When VW3 (211) in Fm-3m is calculated with r²SCAN, the work function φ is 4.21 eV. We ran r²SCAN on Sc5As4Te in P63/mmc and found that its G-modulus is 57 GPa and its modulus of elasticity is 141 GPa. When Zr2Rh5Ga in Pbam is calculated with r²SCAN, the volume is 15.2 Å³/atom. We ran r2SCAN+U+rVV10 on MnIn2I8 in C2/c and found that its G-modulus is 6 GPa and its modulus of elasticity is 16 GPa. We ran r2SCAN+U on CuTaO3 in C2/m and found that its density is 7.06 g/cc and its formation energy ΔE_cp relative to the most competing phases is 29 meV/atom. We ran r²SCAN on TaMn2Pt9 in P4/mmm and found that its max. atomic moment is 4.07 μ_B, its magnetization is 0.59 T, its unsigned degree of spin polarisation at E_F is 0.00 % and its lowest energy among non-FM spin configurations, referenced to FM is 8.8 meV per magnetic atom. When Be2SnSiP4 in I-4 is calculated with HSE06, with r2SCAN's spin-orbit correction, the computed absorber band gap in the cell is 1.61 eV. When Mg3HfNi8 in R3m is calculated with r²SCAN, the volume is 12.9 Å³/atom. When Zr5GaSb3 in P63/mcm is calculated with r²SCAN, the volume is 21.1 Å³/atom. We ran r2SCAN+rVV10 on RbK(OH)2 in I4/m and found that its volume is 13.6 Å³/atom. When LiCaAs in Pnma is calculated with AFQMC on the volume (against r2SCAN), the relative change in cell volume on going from DFT to auxiliary-field QMC is 0.3 %. When ZnBe2Te3 in Cc is calculated with TASK, the computed TASK lowest direct band gap minus fundamental band gap is 0.37 eV. We ran r²SCAN on Ir2Pt4Si5 in P21/m and found that its density is 13.13 g/cc, its atomization energy per atom is 6.17 eV/atom and its DOS at the Fermi level is 0.263 per eV per atom. We ran r²SCAN on BiCu3Ni4O12 in Im-3 and found that its volume is 9.3 Å³/atom. When La2NiGa (10-1) in P21/m (spin-restricted) is calculated with r2SCAN+rVV10, the work function φ is 2.37 eV. We ran r²SCAN on the (021) surface of Cu2HgSnTe3Se in Cm and found that its surface energy γ is 0.33 J/m^2. When Na6CeO5 in Cmcm is calculated with the RPA on the volume (on PBEsol's orbitals), the volume in the random-phase approximation is 14.47 Å³/atom. When CrMoO4 in Cmmm is calculated with r²SCAN, the G-modulus is 124 GPa and the modulus of elasticity is 318 GPa. We ran PET-MAD, by classical dynamics at 300 K on TiNiAs in Pnma (temperature: 1600) and found that its linear thermal expansion coefficient at 300 K from molecular dynamics with a universal interatomic potential is 13.1 ppm/K. When SbSiTe3 in R-3 is calculated with derived from diffusion Monte Carlo on cohesion (with LDA's fixed nodes) and from the RPA on formation and cohesion (on r2SCAN's orbitals), the RPA underbinding in the cohesive energy is 0.11 eV/atom. When KIrSe2 (0001) in P-3m1 is calculated with r²SCAN, the ionisation energy is 1.29 eV. We ran r²SCAN on YCrWO6 in Pna21 and found that its magnetic moment is 0.00 Bohr magnetons per atom. We ran r2SCAN+rVV10 on LaZn3As3 in Pnma and found that its G-modulus is 41 GPa and its modulus of elasticity is 104 GPa. When K2MgSiSe4 in C2 is calculated with HSEsol, the computed direct gap E_g^dir is 3.42 eV, the computed band gap in the presence of spin-orbit coupling is 3.41 eV, the density is 3.11 g/cc and the formation energy ΔE_cp relative to the most competing phases is 20 meV/atom. We ran r²SCAN on CaAlSiH (01-12) in P3m1 (remark: may be polar) and found that its surface energy γ is 0.94 J/m^2. We ran r²SCAN on orthorhombic MnCoSi (210) in Pnma and found that its surface energy γ is 2.12 J/m^2. We ran r2SCAN+rVV10 on Ni3IrTe8 in C2/m and found that its density is 8.28 g/cc, its formation energy ΔE_cp relative to the most competing phases is 5 meV/atom, its atomization energy per atom is 3.79 eV/atom and its DOS at the Fermi level is 0.41 per eV per atom. We ran r²SCAN on Pb8Te (0001) in R-3m and found that its surface energy γ is 0.02 J/m^2. We ran optB86b-vdW on Y3C2 in C2/m and found that its volume is 20.1 Å³/atom. We ran r²SCAN on NiCu7 in Fm-3m and found that its E_form is 0.01 eV/atom. We ran r2SCAN with spin-orbit coupling on LaCoAl4 in Pmma (temperature: 300, doping: 20) and found that its electron m*_cond at n = 10²⁰ cm⁻³ and 300 K is 0.95 m_e and its inertial (conductivity) effective mass at 300 K with 10²⁰ holes/cm³ is 0.38 m_e. We ran HSE06 on NaLaTiO4 in P4/nmm and found that its computed bandgap is 4.25 eV.